{"compound": "monoclinic InGa₆P₃NSb₃", "space_group": "Cm", "method": "PET-OMat-S (machine-learned potential)", "formation energy per atom [eV/atom]": -0.1}
{"compound": "tetragonal SrMg₄", "space_group": "I4/m", "method": "DFT-r2SCAN", "formation energy per atom [eV/atom]": 0.0}
{"compound": "triclinic FrCs₃H₄O₄", "space_group": "P1", "method": "DFT-r2SCAN", "formation energy per atom [eV/atom]": -1.4}
{"compound": "orthorhombic BaZn₂Al₄Ga", "space_group": "Immm", "method": "DFT-HSE06", "remark": "doubtful: it includes the strain energy of another functional's geometry", "formation energy per atom [eV/atom]": -0.2}